Relaxed structures from a DFT study of these cases:
- a 2-atom Fe cluster on bare AlN(10-10)
- a single Fe adatom on bare AlN(10-10)
- a 3-atom Fe cluster on bare AlN(10-10)
- a 4-atom Fe cluster on bare AlN(10-10)
- a 5-atom Fe cluster on bare AlN(10-10)
- a 6-atom Fe cluster on bare AlN(10-10)

They can include metastable forms and reference structures, such as a clean host or a free molecule. Learned potentials proposed many of the starting structures, and made any amorphous part.

A slab (Al48FeN48, net moment 4 μB), relaxed in r2SCAN+rVV10 with the first 48 atoms held:
97
Lattice="10.556 0 0 -4.6852 8.7729 0 0 0 27.4" pbc="T T F"
N 8.3 0.931 2
N 0.482 2.393 2
N 3.22 3.856 2
N 5.958 5.318 2
N -1.861 6.78 2
N 0.877 8.242 2
Al 1.306 0.851 2.201
Al 4.044 2.313 2.201
Al 6.782 3.775 2.201
Al -1.037 5.237 2.201
Al 1.701 6.699 2.201
Al 4.439 8.161 2.201
Al 6.656 0.716 2.763
N 3.024 0.928 2.84
Al -1.162 2.178 2.763
N 5.762 2.39 2.84
Al 1.576 3.64 2.763
N -2.057 3.853 2.84
Al 4.313 5.102 2.763
N 0.681 5.315 2.84
Al -3.505 6.564 2.763
N 3.419 6.777 2.84
Al -0.767 8.026 2.763
N -4.399 8.239 2.84
N 6.92 0.221 4.64
N -0.898 1.683 4.64
N 1.84 3.146 4.64
N 4.577 4.608 4.64
N -3.241 6.07 4.64
N -0.503 7.532 4.64
Al -0.01 0.019 4.68
Al 2.728 1.482 4.68
Al 5.466 2.944 4.68
Al -2.352 4.406 4.68
Al 0.386 5.868 4.68
Al 3.124 7.33 4.68
Al 5.277 0.003 5.512
N 1.644 0.218 5.535
Al 8.015 1.465 5.512
N 4.381 1.681 5.535
Al 0.197 2.927 5.512
N 7.119 3.143 5.535
Al 2.935 4.389 5.512
N -0.699 4.605 5.535
Al 5.672 5.852 5.512
N 2.039 6.067 5.535
Al -2.146 7.314 5.512
N 4.776 7.529 5.535
Al 1.369 0.738 7.346
N 8.295 0.953 7.325
Al 4.102 2.204 7.338
N 0.481 2.418 7.325
Al 6.84 3.66 7.346
N 3.21 3.874 7.315
Al -0.976 5.117 7.346
N 5.938 5.332 7.324
Al 1.764 6.581 7.344
N -1.876 6.796 7.325
Al 4.504 8.044 7.346
N 0.867 8.26 7.322
Al 6.645 0.741 8.173
N 3.026 0.951 8.228
Al -1.17 2.215 8.181
N 5.741 2.401 8.228
Al 1.568 3.691 8.198
N 8.482 3.873 8.219
Al 4.275 5.137 8.197
N 0.662 5.347 8.212
Al 7.025 6.591 8.181
N 3.402 6.81 8.212
Al -0.782 8.049 8.173
N -4.407 8.265 8.219
N 6.934 0.2 10.017
N -0.874 1.661 10.024
N 1.857 3.133 10.004
N 4.577 4.586 10.003
N 7.321 6.037 10.024
N -0.493 7.508 10.017
Al 2.703 1.452 10.061
Al 5.505 2.949 10.061
Al -2.33 4.368 10.098
Al 0.425 5.82 10.093
Al 3.141 7.271 10.093
Al 5.88 8.752 10.098
Al 5.241 0.071 10.661
Al 7.968 1.574 10.657
Al 0.155 3.047 10.668
Al 5.597 5.953 10.668
Al -2.21 7.413 10.657
N 1.663 0.19 10.86
N 4.397 1.65 10.928
N 7.131 3.111 10.86
Al 2.896 4.462 10.912
N -0.688 4.585 10.853
N 2.048 6.05 10.857
N 4.786 7.508 10.852
Fe 3.867 2.649 12.514

A slab (Al48FeN48, net moment 4 μB), relaxed in r2SCAN+rVV10 with the first 48 atoms held:
97
Lattice="10.556 0 0 -4.6852 8.7729 0 0 0 27.4" pbc="T T F"
N 8.3 0.931 2
N 0.482 2.393 2
N 3.22 3.856 2
N 5.958 5.318 2
N -1.861 6.78 2
N 0.877 8.242 2
Al 1.306 0.851 2.201
Al 4.044 2.313 2.201
Al 6.782 3.775 2.201
Al -1.037 5.237 2.201
Al 1.701 6.699 2.201
Al 4.439 8.161 2.201
Al 6.656 0.716 2.763
N 3.024 0.928 2.84
Al -1.162 2.178 2.763
N 5.762 2.39 2.84
Al 1.576 3.64 2.763
N -2.057 3.853 2.84
Al 4.313 5.102 2.763
N 0.681 5.315 2.84
Al -3.505 6.564 2.763
N 3.419 6.777 2.84
Al -0.767 8.026 2.763
N -4.399 8.239 2.84
N 6.92 0.221 4.64
N -0.898 1.683 4.64
N 1.84 3.146 4.64
N 4.577 4.608 4.64
N -3.241 6.07 4.64
N -0.503 7.532 4.64
Al -0.01 0.019 4.68
Al 2.728 1.482 4.68
Al 5.466 2.944 4.68
Al -2.352 4.406 4.68
Al 0.386 5.868 4.68
Al 3.124 7.33 4.68
Al 5.277 0.003 5.512
N 1.644 0.218 5.535
Al 8.015 1.465 5.512
N 4.381 1.681 5.535
Al 0.197 2.927 5.512
N 7.119 3.143 5.535
Al 2.935 4.389 5.512
N -0.699 4.605 5.535
Al 5.672 5.852 5.512
N 2.039 6.067 5.535
Al -2.146 7.314 5.512
N 4.776 7.529 5.535
Al 1.372 0.742 7.343
N 8.283 0.946 7.309
N 0.479 2.415 7.309
Al 6.833 3.656 7.329
N 3.201 3.871 7.339
Al -0.966 5.128 7.329
N 5.939 5.332 7.322
N -1.862 6.803 7.322
Al 4.492 8.046 7.344
N 0.875 8.267 7.339
Al 4.114 2.198 7.36
Al 1.757 6.577 7.36
Al -3.53 6.611 8.149
Al 6.66 0.754 8.213
N 3.015 0.957 8.23
Al -1.174 2.2 8.16
N 5.766 2.423 8.247
Al 1.542 3.658 8.213
N -2.069 3.875 8.167
Al 4.288 5.133 8.189
N 0.651 5.329 8.247
N 3.399 6.8 8.23
Al -0.778 8.065 8.189
N -4.409 8.258 8.191
N -0.875 1.64 9.912
Al -2.35 4.402 9.945
N 4.598 4.574 10.04
N -3.237 6.062 9.982
N -0.487 7.497 10.04
N 6.949 0.224 10.065
Al 2.752 1.463 10.112
Al 5.524 2.909 10.126
N 1.821 3.123 10.065
Al 0.383 5.801 10.126
Al 3.126 7.3 10.112
Al -4.679 8.763 10.057
Al 5.605 5.983 10.642
Al -2.217 7.443 10.641
Al 5.227 0.115 10.681
Al 2.87 4.494 10.681
N 1.646 0.207 10.844
Al 8.069 1.52 10.825
Al 0.121 2.913 10.825
N 4.784 7.521 10.844
N 4.41 1.668 10.873
N 7.212 3.168 10.889
N -0.772 4.542 10.889
N 2.034 6.036 10.873
Fe -1.798 3.369 12.357

A slab (Al48FeN48, net moment 4 μB), relaxed in PBEsol with the first 48 atoms held:
97
Lattice="10.556 0 0 -4.6852 8.7729 0 0 0 27.4" pbc="T T F"
N 8.3 0.931 2
N 0.482 2.393 2
N 3.22 3.856 2
N 5.958 5.318 2
N -1.861 6.78 2
N 0.877 8.242 2
Al 1.306 0.851 2.201
Al 4.044 2.313 2.201
Al 6.782 3.775 2.201
Al -1.037 5.237 2.201
Al 1.701 6.699 2.201
Al 4.439 8.161 2.201
Al 6.656 0.716 2.763
N 3.024 0.928 2.84
Al -1.162 2.178 2.763
N 5.762 2.39 2.84
Al 1.576 3.64 2.763
N -2.057 3.853 2.84
Al 4.313 5.102 2.763
N 0.681 5.315 2.84
Al -3.505 6.564 2.763
N 3.419 6.777 2.84
Al -0.767 8.026 2.763
N -4.399 8.239 2.84
N 6.92 0.221 4.64
N -0.898 1.683 4.64
N 1.84 3.146 4.64
N 4.577 4.608 4.64
N -3.241 6.07 4.64
N -0.503 7.532 4.64
Al -0.01 0.019 4.68
Al 2.728 1.482 4.68
Al 5.466 2.944 4.68
Al -2.352 4.406 4.68
Al 0.386 5.868 4.68
Al 3.124 7.33 4.68
Al 5.277 0.003 5.512
N 1.644 0.218 5.535
Al 8.015 1.465 5.512
N 4.381 1.681 5.535
Al 0.197 2.927 5.512
N 7.119 3.143 5.535
Al 2.935 4.389 5.512
N -0.699 4.605 5.535
Al 5.672 5.852 5.512
N 2.039 6.067 5.535
Al -2.146 7.314 5.512
N 4.776 7.529 5.535
N 8.296 0.954 7.329
Al 4.102 2.204 7.345
N 0.481 2.418 7.328
N 3.209 3.875 7.319
N 5.937 5.332 7.328
Al 1.764 6.581 7.35
N -1.878 6.796 7.329
N 0.867 8.262 7.326
Al 1.371 0.738 7.353
Al 6.839 3.658 7.353
Al -0.976 5.116 7.352
Al 4.505 8.044 7.352
Al 6.647 0.741 8.184
N 3.026 0.953 8.245
Al -1.168 2.214 8.193
N 5.74 2.402 8.245
Al 1.569 3.69 8.207
N 8.481 3.874 8.233
Al 4.275 5.136 8.207
N 0.662 5.348 8.224
Al 7.024 6.589 8.193
N 3.402 6.811 8.224
Al -0.783 8.048 8.184
N -4.407 8.266 8.233
N 6.94 0.197 10.027
N -0.87 1.659 10.037
N 1.861 3.136 10.015
N 4.573 4.585 10.014
N 7.319 6.032 10.037
N -0.494 7.502 10.027
Al 2.7 1.45 10.082
Al 5.508 2.95 10.082
Al -2.327 4.364 10.113
Al 0.427 5.814 10.106
Al 3.145 7.266 10.106
Al 5.882 8.748 10.113
Al 5.249 0.056 10.677
Al 7.97 1.575 10.67
Al 0.157 3.049 10.687
Al 5.593 5.952 10.687
Al -2.212 7.412 10.671
N 1.66 0.193 10.897
N 7.131 3.115 10.898
Al 2.896 4.462 10.942
N -0.69 4.59 10.89
N 2.043 6.059 10.892
N 4.783 7.513 10.89
N 4.402 1.641 10.958
Fe 3.871 2.643 12.484

A slab (Al48FeN48, net moment 4 μB), relaxed in rev-vdW-DF2 with the first 48 atoms held:
97
Lattice="10.556 0 0 -4.6852 8.7729 0 0 0 27.4" pbc="T T F"
N 8.3 0.931 2
N 0.482 2.393 2
N 3.22 3.856 2
N 5.958 5.318 2
N -1.861 6.78 2
N 0.877 8.242 2
Al 1.306 0.851 2.201
Al 4.044 2.313 2.201
Al 6.782 3.775 2.201
Al -1.037 5.237 2.201
Al 1.701 6.699 2.201
Al 4.439 8.161 2.201
Al 6.656 0.716 2.763
N 3.024 0.928 2.84
Al -1.162 2.178 2.763
N 5.762 2.39 2.84
Al 1.576 3.64 2.763
N -2.057 3.853 2.84
Al 4.313 5.102 2.763
N 0.681 5.315 2.84
Al -3.505 6.564 2.763
N 3.419 6.777 2.84
Al -0.767 8.026 2.763
N -4.399 8.239 2.84
N 6.92 0.221 4.64
N -0.898 1.683 4.64
N 1.84 3.146 4.64
N 4.577 4.608 4.64
N -3.241 6.07 4.64
N -0.503 7.532 4.64
Al -0.01 0.019 4.68
Al 2.728 1.482 4.68
Al 5.466 2.944 4.68
Al -2.352 4.406 4.68
Al 0.386 5.868 4.68
Al 3.124 7.33 4.68
Al 5.277 0.003 5.512
N 1.644 0.218 5.535
Al 8.015 1.465 5.512
N 4.381 1.681 5.535
Al 0.197 2.927 5.512
N 7.119 3.143 5.535
Al 2.935 4.389 5.512
N -0.699 4.605 5.535
Al 5.672 5.852 5.512
N 2.039 6.067 5.535
Al -2.146 7.314 5.512
N 4.776 7.529 5.535
N 8.296 0.954 7.335
N 0.481 2.418 7.334
N 3.209 3.876 7.326
N 5.937 5.333 7.334
N -1.877 6.796 7.335
N 0.867 8.261 7.332
Al 1.371 0.737 7.359
Al 4.102 2.203 7.351
Al 6.84 3.658 7.359
Al -0.975 5.115 7.359
Al 1.765 6.58 7.356
Al 4.506 8.043 7.359
Al 6.647 0.739 8.196
Al -1.168 2.213 8.205
Al 1.569 3.688 8.222
N 8.481 3.874 8.246
Al 4.277 5.135 8.222
N 0.662 5.347 8.238
Al 7.025 6.589 8.205
N 3.402 6.811 8.238
Al -0.781 8.046 8.196
N -4.407 8.266 8.246
N 3.027 0.952 8.255
N 5.74 2.401 8.255
N 6.937 0.198 10.046
N 1.863 3.135 10.036
N 4.573 4.582 10.036
N -0.493 7.505 10.047
Al 2.704 1.449 10.096
N -0.871 1.658 10.055
Al 5.506 2.946 10.096
Al -2.327 4.364 10.132
Al 0.427 5.816 10.127
N 7.321 6.033 10.055
Al 3.144 7.267 10.127
Al 5.883 8.748 10.133
Al 5.247 0.059 10.715
Al 7.973 1.568 10.709
Al 0.16 3.042 10.721
Al 5.598 5.946 10.721
Al -2.207 7.406 10.709
N 1.664 0.191 10.913
N 7.13 3.111 10.913
N -0.688 4.587 10.907
N 2.046 6.053 10.911
N 4.785 7.51 10.907
N 4.399 1.647 10.979
Al 2.899 4.457 10.972
Fe 3.872 2.638 12.563

A slab (Al48Fe2N48, net moment 6 μB), relaxed in r2SCAN+rVV10 with the first 48 atoms held:
98
Lattice="10.556 0 0 -4.6852 8.7729 0 0 0 27.4" pbc="T T F"
N 8.3 0.931 2
N 0.482 2.393 2
N 3.22 3.856 2
N 5.958 5.318 2
N -1.861 6.78 2
N 0.877 8.242 2
Al 1.306 0.851 2.201
Al 4.044 2.313 2.201
Al 6.782 3.775 2.201
Al -1.037 5.237 2.201
Al 1.701 6.699 2.201
Al 4.439 8.161 2.201
Al 6.656 0.716 2.763
N 3.024 0.928 2.84
Al -1.162 2.178 2.763
N 5.762 2.39 2.84
Al 1.576 3.64 2.763
N -2.057 3.853 2.84
Al 4.313 5.102 2.763
N 0.681 5.315 2.84
Al -3.505 6.564 2.763
N 3.419 6.777 2.84
Al -0.767 8.026 2.763
N -4.399 8.239 2.84
N 6.92 0.221 4.64
N -0.898 1.683 4.64
N 1.84 3.146 4.64
N 4.577 4.608 4.64
N -3.241 6.07 4.64
N -0.503 7.532 4.64
Al -0.01 0.019 4.68
Al 2.728 1.482 4.68
Al 5.466 2.944 4.68
Al -2.352 4.406 4.68
Al 0.386 5.868 4.68
Al 3.124 7.33 4.68
Al 5.277 0.003 5.512
N 1.644 0.218 5.535
Al 8.015 1.465 5.512
N 4.381 1.681 5.535
Al 0.197 2.927 5.512
N 7.119 3.143 5.535
Al 2.935 4.389 5.512
N -0.699 4.605 5.535
Al 5.672 5.852 5.512
N 2.039 6.067 5.535
Al -2.146 7.314 5.512
N 4.776 7.529 5.535
N 8.296 0.954 7.308
Al 4.094 2.192 7.328
N 0.462 2.409 7.339
Al 6.854 3.667 7.328
N 3.202 3.869 7.322
N 5.957 5.34 7.321
Al 1.753 6.585 7.342
N -1.863 6.806 7.339
Al 4.505 8.055 7.342
N 0.86 8.258 7.308
Al 1.375 0.736 7.362
Al -0.98 5.116 7.362
Al 4.289 5.148 8.144
Al 6.643 0.74 8.164
Al 9.357 2.195 8.217
N 5.749 2.415 8.165
Al 1.55 3.67 8.188
N 0.664 5.339 8.236
Al -3.515 6.603 8.189
N 3.409 6.795 8.188
Al -0.761 8.066 8.217
N -4.411 8.267 8.236
N 3.027 0.962 8.252
N 8.469 3.869 8.252
N 6.937 0.19 9.908
Al 5.471 2.935 9.937
N 1.86 3.115 10.041
N 4.583 4.597 9.978
N 7.328 6.037 10.042
Al 3.133 7.313 10.04
Al 0.008 0.005 10.118
Al 2.782 1.446 10.13
N 9.641 1.666 10.059
Al 8.203 4.342 10.13
Al 0.388 5.846 10.117
N -0.48 7.536 10.06
Al 2.871 4.521 10.637
Al 5.598 5.979 10.638
Al 0.131 3.034 10.679
Al -2.198 7.428 10.679
Al 5.328 0.042 10.872
N 1.667 0.206 10.88
Al 7.955 1.445 10.872
N 4.465 1.712 10.905
N 7.046 3.091 10.905
N -0.702 4.579 10.879
N 2.055 6.065 10.855
N 4.769 7.515 10.856
Fe 5.941 2.054 12.331
Fe 6.979 0.113 12.815

A slab (Al48Fe2N48, net moment 6 μB), relaxed in r2SCAN+rVV10 with the first 48 atoms held:
98
Lattice="10.556 0 0 -4.6852 8.7729 0 0 0 27.4" pbc="T T F"
N 8.3 0.931 2
N 0.482 2.393 2
N 3.22 3.856 2
N 5.958 5.318 2
N -1.861 6.78 2
N 0.877 8.242 2
Al 1.306 0.851 2.201
Al 4.044 2.313 2.201
Al 6.782 3.775 2.201
Al -1.037 5.237 2.201
Al 1.701 6.699 2.201
Al 4.439 8.161 2.201
Al 6.656 0.716 2.763
N 3.024 0.928 2.84
Al -1.162 2.178 2.763
N 5.762 2.39 2.84
Al 1.576 3.64 2.763
N -2.057 3.853 2.84
Al 4.313 5.102 2.763
N 0.681 5.315 2.84
Al -3.505 6.564 2.763
N 3.419 6.777 2.84
Al -0.767 8.026 2.763
N -4.399 8.239 2.84
N 6.92 0.221 4.64
N -0.898 1.683 4.64
N 1.84 3.146 4.64
N 4.577 4.608 4.64
N -3.241 6.07 4.64
N -0.503 7.532 4.64
Al -0.01 0.019 4.68
Al 2.728 1.482 4.68
Al 5.466 2.944 4.68
Al -2.352 4.406 4.68
Al 0.386 5.868 4.68
Al 3.124 7.33 4.68
Al 5.277 0.003 5.512
N 1.644 0.218 5.535
Al 8.015 1.465 5.512
N 4.381 1.681 5.535
Al 0.197 2.927 5.512
N 7.119 3.143 5.535
Al 2.935 4.389 5.512
N -0.699 4.605 5.535
Al 5.672 5.852 5.512
N 2.039 6.067 5.535
Al -2.146 7.314 5.512
N 4.776 7.529 5.535
N 8.298 0.954 7.322
Al 4.102 2.205 7.337
N 0.485 2.421 7.332
Al 6.839 3.667 7.337
N 3.212 3.875 7.309
N 5.945 5.335 7.309
Al 1.759 6.578 7.345
N -1.885 6.793 7.332
Al 4.507 8.046 7.345
N 0.859 8.256 7.322
Al 1.372 0.736 7.351
Al -0.979 5.119 7.351
Al 6.651 0.725 8.165
N 3.028 0.954 8.237
Al -1.165 2.207 8.18
N 5.761 2.392 8.218
Al 1.581 3.691 8.208
N 8.475 3.863 8.237
Al 4.282 5.16 8.176
N 0.66 5.34 8.222
Al 7.006 6.588 8.208
N 3.395 6.822 8.201
Al -0.789 8.044 8.18
N -4.41 8.271 8.222
N 4.584 4.595 9.919
N 6.933 0.197 10.015
N -0.879 1.659 10.029
Al 5.462 2.951 10.005
N 1.869 3.135 10.031
N 7.307 6.039 10.032
N -0.493 7.502 10.029
Al 2.701 1.451 10.081
Al -2.312 4.411 10.081
Al 0.437 5.816 10.107
Al 3.164 7.253 10.093
Al 5.876 8.721 10.107
Al 5.239 0.068 10.665
Al 7.982 1.533 10.664
Al 0.16 3.043 10.663
Al -2.221 7.409 10.663
N 1.659 0.193 10.873
N 4.397 1.65 10.912
N 7.135 3.112 10.912
Al 2.965 4.464 10.892
N -0.687 4.578 10.873
Al 5.593 5.869 10.892
N 2.065 6.031 10.86
N 4.791 7.487 10.86
Fe 4.311 2.795 12.487
Fe 6.23 3.82 12.486

A slab (Al48Fe2N48, net moment 6 μB), relaxed in PBEsol with the first 48 atoms held:
98
Lattice="10.556 0 0 -4.6852 8.7729 0 0 0 27.4" pbc="T T F"
N 8.3 0.931 2
N 0.482 2.393 2
N 3.22 3.856 2
N 5.958 5.318 2
N -1.861 6.78 2
N 0.877 8.242 2
Al 1.306 0.851 2.201
Al 4.044 2.313 2.201
Al 6.782 3.775 2.201
Al -1.037 5.237 2.201
Al 1.701 6.699 2.201
Al 4.439 8.161 2.201
Al 6.656 0.716 2.763
N 3.024 0.928 2.84
Al -1.162 2.178 2.763
N 5.762 2.39 2.84
Al 1.576 3.64 2.763
N -2.057 3.853 2.84
Al 4.313 5.102 2.763
N 0.681 5.315 2.84
Al -3.505 6.564 2.763
N 3.419 6.777 2.84
Al -0.767 8.026 2.763
N -4.399 8.239 2.84
N 6.92 0.221 4.64
N -0.898 1.683 4.64
N 1.84 3.146 4.64
N 4.577 4.608 4.64
N -3.241 6.07 4.64
N -0.503 7.532 4.64
Al -0.01 0.019 4.68
Al 2.728 1.482 4.68
Al 5.466 2.944 4.68
Al -2.352 4.406 4.68
Al 0.386 5.868 4.68
Al 3.124 7.33 4.68
Al 5.277 0.003 5.512
N 1.644 0.218 5.535
Al 8.015 1.465 5.512
N 4.381 1.681 5.535
Al 0.197 2.927 5.512
N 7.119 3.143 5.535
Al 2.935 4.389 5.512
N -0.699 4.605 5.535
Al 5.672 5.852 5.512
N 2.039 6.067 5.535
Al -2.146 7.314 5.512
N 4.776 7.529 5.535
N 8.299 0.956 7.326
Al 4.102 2.204 7.343
N 0.485 2.422 7.336
Al 6.839 3.666 7.343
N 3.211 3.876 7.312
N 5.945 5.337 7.312
N -1.886 6.793 7.336
N 0.858 8.257 7.326
Al 1.374 0.736 7.358
Al -0.98 5.117 7.358
Al 1.757 6.578 7.35
Al 4.508 8.047 7.35
Al 6.654 0.72 8.176
Al -1.163 2.205 8.193
N 5.762 2.39 8.231
Al 1.581 3.691 8.219
Al 4.28 5.164 8.18
N 0.659 5.343 8.237
Al 7.006 6.588 8.219
N 3.392 6.828 8.214
Al -0.789 8.042 8.193
N -4.411 8.273 8.237
N 3.03 0.956 8.255
N 8.473 3.863 8.254
N 4.581 4.601 9.924
N 6.936 0.191 10.031
N -0.878 1.656 10.044
Al 5.459 2.956 10.015
N 1.869 3.135 10.041
N 7.307 6.039 10.041
N -0.491 7.5 10.044
Al 2.7 1.45 10.102
Al -2.31 4.412 10.102
Al 0.441 5.811 10.126
Al 3.17 7.243 10.112
Al 5.877 8.715 10.126
Al 5.24 0.07 10.684
Al 7.98 1.533 10.684
Al 0.159 3.045 10.679
Al -2.222 7.41 10.679
N 1.655 0.198 10.909
N 4.398 1.659 10.949
N 7.127 3.116 10.949
Al 2.97 4.453 10.914
N -0.688 4.583 10.909
Al 5.6 5.857 10.914
N 2.067 6.029 10.898
N 4.793 7.484 10.898
Fe 4.315 2.825 12.461
Fe 6.205 3.834 12.461

A slab (Al48Fe2N48, net moment 6 μB), relaxed in rev-vdW-DF2 with the first 48 atoms held:
98
Lattice="10.556 0 0 -4.6852 8.7729 0 0 0 27.4" pbc="T T F"
N 8.3 0.931 2
N 0.482 2.393 2
N 3.22 3.856 2
N 5.958 5.318 2
N -1.861 6.78 2
N 0.877 8.242 2
Al 1.306 0.851 2.201
Al 4.044 2.313 2.201
Al 6.782 3.775 2.201
Al -1.037 5.237 2.201
Al 1.701 6.699 2.201
Al 4.439 8.161 2.201
Al 6.656 0.716 2.763
N 3.024 0.928 2.84
Al -1.162 2.178 2.763
N 5.762 2.39 2.84
Al 1.576 3.64 2.763
N -2.057 3.853 2.84
Al 4.313 5.102 2.763
N 0.681 5.315 2.84
Al -3.505 6.564 2.763
N 3.419 6.777 2.84
Al -0.767 8.026 2.763
N -4.399 8.239 2.84
N 6.92 0.221 4.64
N -0.898 1.683 4.64
N 1.84 3.146 4.64
N 4.577 4.608 4.64
N -3.241 6.07 4.64
N -0.503 7.532 4.64
Al -0.01 0.019 4.68
Al 2.728 1.482 4.68
Al 5.466 2.944 4.68
Al -2.352 4.406 4.68
Al 0.386 5.868 4.68
Al 3.124 7.33 4.68
Al 5.277 0.003 5.512
N 1.644 0.218 5.535
Al 8.015 1.465 5.512
N 4.381 1.681 5.535
Al 0.197 2.927 5.512
N 7.119 3.143 5.535
Al 2.935 4.389 5.512
N -0.699 4.605 5.535
Al 5.672 5.852 5.512
N 2.039 6.067 5.535
Al -2.146 7.314 5.512
N 4.776 7.529 5.535
N 8.298 0.955 7.332
Al 4.102 2.204 7.349
N 0.484 2.422 7.341
Al 6.84 3.666 7.349
N 3.211 3.877 7.32
N 5.944 5.337 7.32
N -1.885 6.794 7.341
N 0.859 8.257 7.332
Al 1.373 0.735 7.364
Al -0.978 5.117 7.364
Al 1.759 6.577 7.357
Al 4.508 8.045 7.357
Al 6.653 0.721 8.189
Al -1.165 2.204 8.205
N 5.761 2.391 8.24
Al 1.579 3.688 8.231
Al 4.283 5.159 8.2
N 0.66 5.343 8.25
Al 7.009 6.588 8.231
N 3.393 6.825 8.229
Al -0.788 8.043 8.205
N -4.411 8.273 8.249
N 3.029 0.956 8.264
N 8.474 3.864 8.264
N 6.935 0.193 10.048
Al 5.462 2.952 10.031
N 4.582 4.599 9.953
Al 2.705 1.45 10.118
N -0.88 1.657 10.061
N 1.869 3.134 10.058
Al -2.313 4.408 10.118
Al 0.438 5.813 10.145
N 7.309 6.039 10.058
Al 3.167 7.247 10.132
N -0.491 7.502 10.061
Al 5.877 8.719 10.145
Al 5.243 0.064 10.724
Al 7.983 1.528 10.724
Al 0.162 3.038 10.716
Al -2.218 7.405 10.716
N 1.658 0.196 10.925
Al 2.965 4.45 10.941
N -0.689 4.58 10.925
Al 5.605 5.861 10.941
N 2.066 6.029 10.917
N 4.793 7.486 10.916
N 4.402 1.661 10.965
N 7.124 3.115 10.965
Fe 4.306 2.817 12.523
Fe 6.217 3.837 12.523

A slab (Al48Fe3N48, net moment 10 μB), relaxed in r2SCAN+rVV10 with the first 48 atoms held:
99
Lattice="10.556 0 0 -4.6852 8.7729 0 0 0 27.4" pbc="T T F"
N 8.3 0.931 2
N 0.482 2.393 2
N 3.22 3.856 2
N 5.958 5.318 2
N -1.861 6.78 2
N 0.877 8.242 2
Al 1.306 0.851 2.201
Al 4.044 2.313 2.201
Al 6.782 3.775 2.201
Al -1.037 5.237 2.201
Al 1.701 6.699 2.201
Al 4.439 8.161 2.201
Al 6.656 0.716 2.763
N 3.024 0.928 2.84
Al -1.162 2.178 2.763
N 5.762 2.39 2.84
Al 1.576 3.64 2.763
N -2.057 3.853 2.84
Al 4.313 5.102 2.763
N 0.681 5.315 2.84
Al -3.505 6.564 2.763
N 3.419 6.777 2.84
Al -0.767 8.026 2.763
N -4.399 8.239 2.84
N 6.92 0.221 4.64
N -0.898 1.683 4.64
N 1.84 3.146 4.64
N 4.577 4.608 4.64
N -3.241 6.07 4.64
N -0.503 7.532 4.64
Al -0.01 0.019 4.68
Al 2.728 1.482 4.68
Al 5.466 2.944 4.68
Al -2.352 4.406 4.68
Al 0.386 5.868 4.68
Al 3.124 7.33 4.68
Al 5.277 0.003 5.512
N 1.644 0.218 5.535
Al 8.015 1.465 5.512
N 4.381 1.681 5.535
Al 0.197 2.927 5.512
N 7.119 3.143 5.535
Al 2.935 4.389 5.512
N -0.699 4.605 5.535
Al 5.672 5.852 5.512
N 2.039 6.067 5.535
Al -2.146 7.314 5.512
N 4.776 7.529 5.535
Al 1.367 0.741 7.343
N 8.286 0.949 7.312
Al 4.104 2.197 7.348
N 0.476 2.415 7.312
Al 6.836 3.659 7.331
N 3.202 3.874 7.341
Al -0.97 5.127 7.331
N 5.942 5.332 7.32
Al 1.764 6.585 7.348
N -1.864 6.801 7.32
Al 4.496 8.049 7.344
N 0.871 8.267 7.341
Al 6.665 0.749 8.218
N 3.01 0.96 8.229
Al -1.174 2.199 8.175
N 5.757 2.415 8.225
Al 1.543 3.651 8.218
N -2.068 3.873 8.191
Al 4.292 5.143 8.19
N 0.664 5.332 8.225
Al -3.528 6.609 8.161
N 3.401 6.806 8.229
Al -0.789 8.067 8.19
N -4.412 8.261 8.197
N -0.882 1.655 9.932
Al -2.339 4.38 9.982
N 4.594 4.581 10.037
N -3.225 6.04 9.97
N -0.49 7.503 10.037
N 6.957 0.218 10.067
Al 2.739 1.444 10.112
Al 5.45 2.892 10.059
N 1.823 3.113 10.067
Al 0.438 5.852 10.059
Al 3.149 7.301 10.112
Al -4.677 8.76 10.064
Al 5.231 0.113 10.675
Al 2.869 4.488 10.675
Al 5.639 5.956 10.705
Al -2.214 7.399 10.706
N 1.649 0.182 10.849
N 7.129 3.113 10.822
N -0.68 4.58 10.821
N 4.803 7.504 10.849
Al 8.088 1.487 10.891
N 4.396 1.656 10.876
Al 0.139 2.88 10.89
N 2.051 6.042 10.876
Fe 7.451 3.449 12.652
Fe -1.137 4.5 12.652
Fe -1.158 2.169 13.104
